Formula, Case, Functional, Remark, "Log10 of the forward rate per site in s⁻¹, ignoring the reverse reaction (250 °C)"
adsorbate-free amorphous HfO₂, "reaction MoO2Cl2 → MoO2Cl* + Cl*, surface cell area 1.19 nm², p = 10 Pa", transition-state theory on ωB97M-V//r2SCAN+rVV10, r2SCAN+rVV10 missed its lab check on sticking probabilities; no saddle was found; one patch of a glass that a learned potential made; the path is probably at a poor site, 4.2